| compound | functional | remark | result |
|---|---|---|---|
| BN/BiOBr heterobilayer | r2SCAN+rVV10 with HSE06 band edges | - | conduction-band offset (BN minus BiOBr) 3.83 eV |
| (21-30)-oriented B4 zinc(II) oxide surface | r2SCAN meta-GGA | - | surface energy per unit area 1.17 J/m² |
| LaYO3 (110) [Pnma] covered by Ti3AlC2 (0001) [P6_3/mmc] | r2SCAN+rVV10 with HSE06 band edges | this method failed a lab check: a barrier's change between two metals on one substrate | ΦBn 1.78 eV; ΦBp 4.57 eV |
| Pb (111)–ML SnS2 interface | r2SCAN+rVV10 | - | unrelaxed interfacial cleavage energy 0.508 J/m²; interlayer spacing at the contact 2.99 Å; contact work function 3.89 eV; ΔE_vac on adding the sheet 1.21 eV |
| Mg(OH)2/MoSTe heterobilayer | r2SCAN+rVV10 | - | interlayer binding energy per unit area 15.0 meV/Å^2; d_int 2.73 Å; potential step due to the interface dipole -0.149 eV |
| Cu2SnTe3 (010) [Imm2]/TiC (100) [Fm-3m] interface, lattice match 2 | r2SCAN+rVV10 | - | work of separation (WoS) 0.799 J/m²; shortest distance across the interface 1.95 Å; contact potential difference -0.126 eV |
| TiSi on Ga2AsP (001) | r2SCAN with HSE06 band edges | this method failed a lab check: a barrier's change between two contacts on one III–V crystal; this method failed a lab check: a barrier's change between two nitrides or other such compounds on Si or Ge | ΦBn 0.935 eV; ΦBp 0.872 eV |
| MgGeO3 (110) [C2/c]/Sb2Te3 (0001) [R-3m] interface | r2SCAN+rVV10 | - | work of separation (WoS) 0.302 J/m²; shortest distance across the interface 3.11 Å; interface dipole potential step ΔV 0.261 eV |